DFT results

Formula & Symmetry & Theory & K$_{0}$ [GPa] \\
\hline
trigonal Al$_{2}$Au$_{3}$PdZr$_{2}$ & No. 156 & MACE-MPA-0 (machine-learned potential) & 133 \\